First-principles data

Q: What does r2SCAN on r2SCAN+rVV10 geometries give for a C atom (bonded to N and 3 C; one of 2 alike) of intact adsorbed SiH2(NHtBu)2 on pristine (-111) facet of m-ZrO2 (coverage = 0.75/nm2)?
A: The Bader atomic charge q(C) in the electronic ground state is 0.40 e, the atoms-in-molecules (AIM) charge on C with the core vacancy present and its charge counted is -0.70 e, the extra electrons in the adsorbate's Bader volumes with the core hole relative to the ground state (overestimate of charge transfer) is 0.15 and the max–min spread in initial-state C 1s chemical shifts among like atoms is 0.10 eV.

Q: What does rev-vdW-DF2 give for SiH3N(CH3)2* dissociation into SiH2N(CH3)2* and H* on the Si-terminated (112) surface of tetragonal MoSi2 with 6.5 preadsorbed Br atoms per nm² (slab area 1.24 × 10⁻¹⁴ cm² per cell) (remark: this method missed its lab check on clean surfaces' barriers; the surface itself rearranges; the layer rearranges into a higher form than its reference, and a lower one may exist; the layer has a lower arrangement that the search missed)?
A: The transition-state energy relative to the adsorbed reactant is 1.04 eV.

Q: What does PBEsol give for HfO2:Al (Pca2₁, 12.5% cation-site substitution, 3.12% of O sites vacant for charge balance) (film orientation (111), biaxial strain -2%, one Hf28Al4O62 SQS, switching path: uniform, polar ↔ spacer layer swap) (remark: not checked against measurements; a more distorted form of the stress-free polar phase is lower; probably an upper bound)?
A: The ΔEsw (switching barrier) is 12.5 meV per formula unit.

Task: estimate the r2SCAN molecular dynamics result for one impact of a neutral 25 eV Xe atom on slab of Si0.5Ge0.5(100)-(2×1) with one Cl at each end of every surface dimer (normal incidence, b(Cl) = 0.53 Å and b(Ge) = 1.22 Å, with Cl 2.0 Å above the top and Ge at it, Ts = 0 K, depth counted from the highest atom of the host, positive below) (remark: one trajectory, not a mean).
Answer: E_kin,slab(t = 1.3 fs) 0.00 eV, E_kin,slab(t = 11.6 fs) 0.00 eV, E_kin,slab(t = 22.3 fs) 0.01 eV, E_kin,slab(t = 33.4 fs) 0.37 eV, E_kin,slab(t = 46.2 fs) 4.26 eV and E_kin,slab(t = 67.8 fs) 14.37 eV

Task: estimate the r2SCAN result for an In atom (bonded to 6 O at 2.10 to 2.29 Å) (the higher in coupling of 2 such) in amorphous In2O3 (defect-free, quenched sample 7) (remark: such values missed their lab check, which had only other elements; a learned potential made the glass).
Answer: QCC C_Q for In-115 260 MHz and EFG asymmetry parameter η 0.30

Q: What does r2SCAN give for Ge on Si's site next to N on O's site in α-quartz SiO2 in P3221 (in its lowest form at each charge) (remark: the supercell may bias an open shell's anisotropy; not checked against measurements)?
A: The lowest principal value of the defect elastic dipole, q = +1, Fermi energy at the valence-band maximum (expansion positive) is -0.8 eV, the intermediate principal value of the elastic dipole tensor (positive = expansive) for charge state +1, Fermi level at the VBM is 1.7 eV and the elastic dipole tensor, max. principal value (q = +1, EF at VBM, > 0 for expansion) is 2.5 eV.

Task: estimate the r2SCAN result for a Ga atom (bonded to 4 O; 3.20 Å from the defect) at interstitial H (charge +1; as a hydroxyl; nearest metals Ga at 2.4 Å, Zn at 2.4 Å, Zn at 2.5 Å, Ga at 2.6 Å and Zn at 2.7 Å) in Ga-Zn-O in the amorphous phase (Ga:Zn at. ratio 1:5) (remark: not checked against measurements; a learned potential made the glass; without the cell's charged background, about 0.2 eV higher per unit of positive charge; with the core hole its sign may differ).
Answer: initial-state Ga 1s core-level shift (CLS) from the mean Ga binding energy in the defect-free film 0.05 eV and initial-state chemical shift of the Ga 1s XPS binding energy from the same atom's defect-free value 0.01 eV

Task: estimate the PBEsol on HSE06 geometries result for Ti at the Al position (Ti_Al) in wurtzite aluminium nitride in P63mc (charge q = -1, electron spin 1, symmetry ≈ C_3v).
Answer: summed spin population Σρ(Al) 0.29 electrons, summed spin population Σρ(N) 0.29 electrons and summed spin population Σρ(Ti) 1.42 electrons